Simulation summary

clean (110) facet of W, HfCl4 adsorbed on a full inhibitor layer of acetylacetone (enol) (bound by Hacac → C5H7O2* + ½ H2; 2.7 per nm²), 1.48 nm² supercell, gas pressure 10 Pa | transition-state theory on optB88-vdW//r2SCAN+rVV10 (remark: not checked against measurements; with estimated vibrations) | log10 of the equilibrium site occupancy (fraction of sites) by the intact molecule at 250 °C, neglecting reactions: -8.9
Zr(NMe2)4 adsorbed on bare CoSi2(111), ending in a Si-Co-Si trilayer, molecular adsorption, coverage 0.91 nm⁻² | r2SCAN+rVV10 | total Bader charge summed over the adsorbate atoms, net of nuclear charge: -0.73 e | adsorption-induced work function change: -2.02 eV
Si DB backed by three N atoms near the interface of Si$_{3}$N$_{4}$ with the polar faces of GaN, 5.1 Å into the amorphous Si3N4 from interface 2, the N face, (000-1), of GaN against Si3N4, total charge 0, reaction: Si-H + HF → Si-F + H2 | r2SCAN+rVV10 + transition-state theory with a kT/h prefactor (remark: one path at one site in one model; not checked against measurements) | base-10 logarithm of the zero-point-corrected forward rate in s⁻¹ at 125 °C: -6.9 | base-10 logarithm of the zero-point-corrected forward rate in s⁻¹ at 400 °C: 1.4 | log10(k$_{reverse}$ [s⁻¹]) at 125 °C, incl. ZPE: 5.5 | log10(k$_{reverse}$ [s⁻¹]) at 400 °C, incl. ZPE: 8.7
reaction Hf(Cp)* → Hf* + (Cp)* on Hf/N-terminated HfN(100) | RPBE//rev-vdW-DF2 (remark: this method puts whole depositions too far uphill; the program warned about an electronic state) | ΔE$_{r}$ (each adsorbed species calculated separately): 1.69 eV
thermal ALD of Ru on Ru(10$\bar{1}$5) from Ru(2,3-dimethylbutadiene)(CO)$_{3}$, followed by NH$_{3}$, doses: 10 Pa for 2 s then 100 Pa for 10 s, with 5 s purges, dmbd: 2,3-dimethylbutadiene | a mean-field microkinetic model on optB88-vdW//rev-vdW-DF2 (worse than guessing on published processes) (remark: this model missed its lab check; every site acts as a step edge in the model; the model has no sink for the precursor's carbon, so any that stays limits growth; no growth of Ru, with solid C favoured; that may be false, as this functional puts deposition too far uphill) | net number of Ru atoms deposited per unit area per cycle at 100 °C: 0.00 atoms/nm² | net number of Ru atoms deposited per unit area per cycle at 200 °C: 0.00 atoms/nm² | net number of Ru atoms deposited per unit area per cycle at 300 °C: 0.00 atoms/nm² | net number of Ru atoms deposited per unit area per cycle at 400 °C: 0.067 atoms/nm²
molybdenite (MoS$_{2}$) in P6$_{3}$/mmc, #194, N dopant on a S site next to a P dopant on a S site, 2H polytype, at the measured lattice, charge 0, atom: N with 3 Mo at 2.00 Å and 1 P at 2.02 Å, part of the defect | r²SCAN | ground-state Bader charge of N: -1.20 e
ScAl7N8 in Cm, La on Al's site, an ordered alloy, on the 2a site with 4 N neighbours at a mean 1.91 Å, with the pure elements as reservoirs | HSE06 (remark: a hybrid suits this metal reservoir poorly; not checked against measurements) | E$_{form}$ (E$_{F}$ at midgap): 2.42 eV | favoured charge state with the Fermi energy at the middle of the band gap: 0.00 e | E$_{form}$ at the VBM (q = +1): 1.87 eV | E$_{form}$ at the VBM (q = 0): 2.42 eV | E$_{form}$ at the VBM (q = -1): 7.69 eV
gas-phase dissociative electron attachment e⁻ + norbornadiene → C7H7⁻ (SMILES C1=CC2C=C[C]1C2) + H, parent molecule: bicyclo[2.2.1]hepta-2,5-diene | B2GP-PLYP-D3(BJ)//ωB97X-D3(BJ) (remark: not checked against measurements) | thermodynamic threshold (T = 0 K): 3.99 eV